{"compound": "dibarium stannate", "space_group": "P21/m", "system": "P = 4 GPa", "method": "HSE", "calculated electronic band gap [eV]": 4.58}
{"compound": "GaCuO2", "space_group": "C2/m", "method": "r²SCAN", "a-axis length [Å]": 5.150, "cell parameter along the b axis [Å]": 2.974, "lattice constant c [Å]": 5.983, "density [g/cm³]": 6.254, "avg. NN distance rNN [Å]": 1.890, "average distance d_avg from Ga to the 6 nearest atoms [Å]": 1.992, "experimental value": "GaCuO2 (R-3m): density 6.034 g/cm³ (X-ray)"}
{"compound": "MgBe2N2", "space_group": "P-3m1", "method": "r2SCANh", "calculated lowest direct band-gap energy E_dir [eV]": 6.686}
{"compound": "Ba2MgH6", "space_group": "P-3m1", "method": "r²SCAN", "formation energy per atom [eV/atom]": -0.57}
{"compound": "YBiO2I2", "space_group": "P4mm", "method": "MS2", "remark": "doubtful: it includes the strain energy of another functional's geometry", "formation energy per atom [eV/atom]": -1.98}
{"compound": "PbGeSTe", "space_group": "Cm", "method": "r2SCANh", "calculated electronic band gap [eV]": 0.92}
{"compound": "Ir2Te", "space_group": "P63/mmc", "method": "SOGGA", "near-Fermi-level density of states (DOS, window half-width ≈ 0.2 eV) [states/eV per atom]": 0.967}
{"compound": "Y3AsSe2", "space_group": "C2/m", "method": "r²SCAN", "a-axis length [Å]": 7.087, "cell parameter along the b axis [Å]": 4.092, "lattice constant c [Å]": 10.01, "density [g/cm³]": 5.714, "avg. NN distance rNN [Å]": 2.869, "average distance d_avg from As to the 6 nearest atoms [Å]": 2.850}
{"compound": "MgCdZnS3", "space_group": "R3m", "method": "HSEsol", "calculated lowest direct band-gap energy E_dir [eV]": 2.818}
{"compound": "KYSe2", "space_group": "P-3m1", "method": "GGA-PBEsol", "softest optical mode frequency at q = 0 (negative if unstable) [cm^-1]": 81.79, "average electronic part of the relative permittivity": 5.591, "zero-frequency electronic refractive index (directional average)": 2.365, "double refraction (ne − no)": -0.351}
{"compound": "CrAu8", "space_group": "I4/mmm", "method": "GGA-PBEsol", "remark": "without LO-TO splitting", "maximum zone-center phonon frequency (no LO-TO splitting) [cm^-1]": 184}
{"compound": "Si3GeSn2", "space_group": "I-4m2", "system": "(001) plane strained biaxially by +3%", "method": "GGA-PBEsol", "cell volume per atom [Å³ per atom]": 25.7}
{"compound": "PbCu2SiSe2Te2", "space_group": "C2", "method": "optB86b-vdW+U", "cell volume per atom [Å³ per atom]": 25.0}
{"compound": "Cd5NiO6", "space_group": "C2/m", "method": "HISS", "calculated electronic band gap [eV]": 2.12}
{"compound": "molybdenum monophosphide", "space_group": "P-6m2", "method": "GGA-PBEsol", "near-Fermi-level density of states (DOS, window half-width ≈ 0.4 eV) [states/eV per atom]": 0.403, "arithmetic mean of the Voigt and Reuss shear moduli [GPa]": 144.9, "modulus of elasticity (Hill average) [GPa]": 361.3, "C11 [GPa]": 364.8, "C12 [GPa]": 133.4, "C13 [GPa]": 166.8}
{"compound": "Rb2GeF2Cl4", "space_group": "I4/mmm", "method": "r²SCAN", "remark": "doubtful", "hole effective mass mh* harmonically averaged over directions [mₑ]": 1.443}